{"compound": "RuSi11Ti6", "space_group": "P1", "system": "close pair", "method": "r2SCAN", "remark": "doubtful", "defect–defect interaction energy (negative if attractive) [eV]": -0.375}